Simulation summary

compound  symmetry  method  result
In4 P3 Sb1  P-43m, cubic  DFT-PBEsol  ΔHf -0.13 eV per atom
AgH2N  P-421m  HSE06+D3(BJ)  calculated band gap Eg 1.35 eV